Simulation summary

1. La2NiPt3Si4 (P-4m2): PBEsol with spin–orbit coupling resistivity rise at 300 K 0.36 % per K, resistivity at 77 K 9.8 μΩ cm, resistivity of 8nm wire along best of three axes at 300 K 49 μΩ cm, current weighted mean free path at 300 K 2.8 nm, Drude lifetime at 300 K 6.0 fs, electronic thermal conductivity by Wiedemann Franz at 300 K 14 W/(m K)
2. L12 Pt3Zn: r²SCAN resistivity rise at 300 K 0.35 % per K, resistivity at 77 K 2.9 μΩ cm, resistivity of 8nm wire along best of three axes at 300 K 23 μΩ cm, current weighted mean free path at 300 K 5.6 nm, Drude lifetime at 300 K 7.7 fs, electronic thermal conductivity by Wiedemann Franz at 300 K 50 W/(m K)
3. Zr6RuSb2 (P-62m): PBEsol with spin–orbit coupling resistivity rise at 300 K 0.35 % per K, resistivity at 77 K 18 μΩ cm, resistivity of 8nm wire along best of three axes at 300 K 61 μΩ cm, current weighted mean free path at 300 K 1.7 nm, Drude lifetime at 300 K 5.3 fs, electronic thermal conductivity by Wiedemann Franz at 300 K 7.3 W/(m K)
4. Nb3RuTi2 (P63/mmc): r²SCAN resistivity rise at 300 K 0.37 % per K, resistivity at 77 K 6.9 μΩ cm, resistivity of 8nm wire along best of three axes at 300 K 53 μΩ cm, current weighted mean free path at 300 K 4.4 nm, Drude lifetime at 300 K 11 fs, electronic thermal conductivity by Wiedemann Franz at 300 K 16 W/(m K)
5. In5RhY3 (P-62m): r²SCAN resistivity rise at 300 K 0.35 % per K, resistivity at 77 K 5.0 μΩ cm, resistivity of 8nm wire along best of three axes at 300 K 54 μΩ cm, current weighted mean free path at 300 K 11 nm, Drude lifetime at 300 K 19 fs, electronic thermal conductivity by Wiedemann Franz at 300 K 27 W/(m K)
6. P7Ru12Sc2 (P-6): r²SCAN resistivity rise at 300 K 0.39 % per K, resistivity at 77 K 12 μΩ cm, resistivity of 8nm wire along best of three axes at 300 K 58 μΩ cm, current weighted mean free path at 300 K 3.1 nm, Drude lifetime at 300 K 12 fs, electronic thermal conductivity by Wiedemann Franz at 300 K 7.3 W/(m K)
7. ScZnSn (P63/mmc): r²SCAN resistivity rise at 300 K 0.36 % per K, resistivity at 77 K 4.0 μΩ cm, resistivity of 8nm wire along best of three axes at 300 K 68 μΩ cm, current weighted mean free path at 300 K 18 nm, Drude lifetime at 300 K 35 fs, electronic thermal conductivity by Wiedemann Franz at 300 K 29 W/(m K)
8. BiNiSe (P213): PBEsol with spin–orbit coupling resistivity rise at 300 K 0.36 % per K, resistivity at 77 K 7.8 μΩ cm, resistivity of 8nm wire along best of three axes at 300 K 81 μΩ cm, current weighted mean free path at 300 K 5.8 nm, Drude lifetime at 300 K 14 fs, electronic thermal conductivity by Wiedemann Franz at 300 K 16 W/(m K)
9. C40 NbSi2 (P6422): r²SCAN resistivity rise at 300 K 0.41 % per K, resistivity at 77 K 2.5 μΩ cm, resistivity of 8nm wire along best of three axes at 300 K 33 μΩ cm, current weighted mean free path at 300 K 8.0 nm, Drude lifetime at 300 K 13 fs, electronic thermal conductivity by Wiedemann Franz at 300 K 24 W/(m K)
10. ordered Sc1.5In0.5N (P63/mmc): r²SCAN resistivity rise at 300 K 0.41 % per K, resistivity at 77 K 2.3 μΩ cm, resistivity of 8nm wire along best of three axes at 300 K 22 μΩ cm, current weighted mean free path at 300 K 9.6 nm, Drude lifetime at 300 K 16 fs, electronic thermal conductivity by Wiedemann Franz at 300 K 41 W/(m K)
11. BaMg2Si2 (I4/mmm): r²SCAN resistivity rise at 300 K 0.37 % per K, resistivity at 77 K 8.9 μΩ cm, resistivity of 8nm wire along best of three axes at 300 K 120 μΩ cm, current weighted mean free path at 300 K 10 nm, Drude lifetime at 300 K 20 fs, electronic thermal conductivity by Wiedemann Franz at 300 K 11 W/(m K)
12. Tb2Pd2In (P4/mbm): r²SCAN resistivity rise at 300 K 0.34 % per K, resistivity at 77 K 7.4 μΩ cm, resistivity of 8nm wire along best of three axes at 300 K 39 μΩ cm, current weighted mean free path at 300 K 6.0 nm, Drude lifetime at 300 K 9.8 fs, electronic thermal conductivity by Wiedemann Franz at 300 K 21 W/(m K)